Simulation summary

GGA-PBEsol run on Sc2Pd2Ge3 in P21/m, neutral H at an interstitial site (H_i), 28-atom supercell, referenced to the pure elements finished: formation energy = 0.23 eV
GGA-PBEsol run on Pt2GeSi2 in P-1, neutral Si vacancy (4-fold site), 30-atom cell, from the pure elements finished: formation energy = 2.15 eV
LDA run on Hf3Au5 in P4/mmm, neutral Au vacancy (site 3 of 3), 32-atom cell, Au-rich (remark: doubtful: it includes the strain energy of another functional's geometry) finished: formation energy = 2.38 eV
r2SCAN+D4 run on K2Se5 (potassium pentaselenide) in C2/m, neutral Se-site vacancy (V_Se) (4-fold site), K-rich limit, 28-atom supercell finished: formation energy = 0.18 eV
optB86b-vdW run on LaNi3GaB in P-31m, neutral La-site vacancy (V_La) (next to 6 B, 2 La and 12 Ni), 36-atom supercell, referenced to the pure elements (remark: doubtful: it includes the strain energy of another functional's geometry) finished: formation energy = 1.75 eV
r2SCAN+rVV10 run on CrAlF6 in P-31c, neutral Cr-site vacancy (V_Cr), 48-atom supercell, referenced to the pure elements finished: formation energy = 13.89 eV
GGA-PBEsol run on Ag2Al in P-62m, neutral Al-site vacancy (V_Al) (site 2 of 2), Al-rich limit, 27-atom supercell (remark: doubtful) finished: formation energy = 0.49 eV
HSE run on Sn2GeSi11 in Cm, neutral Si-site vacancy (V_Si) (site 7 of 11), 42-atom supercell, referenced to the pure elements (remark: doubtful: it includes the strain energy of another functional's geometry) finished: formation energy = 3.98 eV
HSE run on In5AlSb6 in P3m1, neutral Li at an interstitial site (Li_i), 36-atom supercell, referenced to the pure elements (remark: doubtful: it includes the strain energy of another functional's geometry) finished: formation energy = 0.10 eV
HSE run on InAl3AsSb3 in Amm2, neutral Al-site vacancy (V_Al) (next to 1 As and 3 Sb), 32-atom supercell, referenced to the pure elements (remark: doubtful: it includes the strain energy of another functional's geometry) finished: formation energy = 3.69 eV
PET-OMat-S (machine-learned potential) run on SnSi5C2Ge4 in P1, neutral Ge-site vacancy (V_Ge) (site 2 of 4), 24-atom supercell, referenced to the pure elements finished: formation energy = -0.35 eV
LDA run on V3P in Pm-3n, neutral P-site vacancy (v_P), V-rich limit, 32-atom supercell (remark: doubtful: it includes the strain energy of another functional's geometry) finished: formation energy = 3.58 eV
GFN1-xTB (tight binding) run on hcp ruthenium metal, neutral vacancy (V_Ru), 36-atom supercell, referenced to the pure elements finished: formation energy = 0.82 eV
HSE run on Mg6NiO8 in Fm-3m, neutral Ni-on-Mg antisite, 30-atom cell, from the pure elements (remark: doubtful: it includes the strain energy of another functional's geometry) finished: formation energy = 2.60 eV
SCAN run on Sn2Ge4SeTe5 in Pm, neutral Te-on-Ge antisite (Te_Ge) (next to 1 Se and 5 Te), 48-atom supercell, referenced to the pure elements (remark: doubtful: it includes the strain energy of another functional's geometry) finished: formation energy = 1.03 eV
r2SCAN+rVV10 run on MnB2GeO6 in R-3, neutral O-site vacancy (V_O), 40-atom supercell, referenced to the pure elements finished: formation energy = 5.88 eV
r2SCAN+SOC run on Hf2TaNb3C6 in P-3m1, neutral C-site vacancy (V_C) (next to 6 Nb), 48-atom supercell, referenced to the pure elements (remark: doubtful) finished: formation energy = 0.32 eV
N12 run on Mg4CdZnSe6 in P2/m, neutral Se-site vacancy (V_Se) (site 2 of 4), 48-atom supercell, referenced to the pure elements (remark: doubtful: it includes the strain energy of another functional's geometry) finished: formation energy = 1.98 eV
HSE run on Ti4N3 in Cmmm, neutral Ti interstitial, 28-atom cell, N-rich (remark: doubtful: it includes the strain energy of another functional's geometry) finished: formation energy = 10.33 eV
vdW-DF2 run on ordered AlP0.875As0.125 in Pm, neutral H at an interstitial site (H_i), 32-atom supercell, referenced to the pure elements (remark: doubtful: it includes the strain energy of another functional's geometry) finished: formation energy = 2.42 eV
HSE run on Ca4MgSe5 in R-3m, neutral Mg-on-Ca antisite (Mg_Ca) (site 2 of 2), 30-atom supercell, referenced to the pure elements (remark: doubtful: it includes the strain energy of another functional's geometry) finished: formation energy = 1.80 eV
rev-vdW-DF2 run on Nb4WSe10 in Cm, neutral Se vacancy (site 3 of 10), 45-atom cell, from the pure elements (remark: doubtful: it includes the strain energy of another functional's geometry) finished: formation energy = 3.62 eV
HSE run on Sr2AgGe2 in C2/m, neutral C at an interstitial site (C_i), 30-atom supercell, referenced to the pure elements (remark: doubtful: it includes the strain energy of another functional's geometry) finished: formation energy = 2.25 eV
PET-OMAD-S+D3(BJ) (machine-learned potential) run on Sb2STe2 in Cm, neutral Sb-site vacancy (V_Sb) (site 4 of 4), 30-atom supercell, referenced to the pure elements finished: formation energy = 1.18 eV